Computed values

compound & case & theory & remark & segregation energy from the film's middle (negative if favorable) [eV per Y] \\
\hline
unsupported 6-cation-layer HfO$_{2}$ (001) slab cleaved from the monoclinic P21/c phase & 2×1 cell, bare, doped with 1 Y for Hf and 1 interstitial H per 53 Å² cell, dopants in the outermost cation layer & r²SCAN+rVV10 & this method missed its lab check & -2.067 \\